{"compound": "Ti5Ge3C", "space_group": "P6_3/mcm, no. 193", "method": "r2SCAN", "imaginary part of the interband dielectric function at 3 eV": 16, "imaginary part of the interband dielectric function at 5 eV": 13}
{"compound": "CaPdP", "space_group": "P-6m2, no. 187", "method": "r2SCAN", "nearest-neighbour Pd–P distance [Å]": 2.35, "nearest-neighbour Ca–Pd distance [Å]": 3.13}
{"compound": "MgRuSbO6", "space_group": "P42nm", "method": "r2SCAN", "computed Eg [eV]": 0.61}
{"compound": "Ti2Pd9Cu", "space_group": "P4/mmm, no. 123", "method": "r2SCAN", "3d-projected electron count per Ti site in the occupied bands": 2.6, "EF-referenced center of mass of the occupied Ti 3d partial DOS [eV]": -2.59, "4d-projected electron count per Pd site in the occupied bands": 9.3, "EF-referenced center of mass of the occupied Pd 4d partial DOS [eV]": -2.97, "3d-projected electron count per Cu site in the occupied bands": 9.8, "EF-referenced center of mass of the occupied Cu 3d partial DOS [eV]": -2.03}